## CdS5Sn5Te (Cm, #8)
BEEF-vdW results
remark: doubtful: it includes the strain energy of another functional's geometry
energy of mixing from CdSn5Te6 and CdSn5S6 in the C2/m structure: 4.890 meV/atom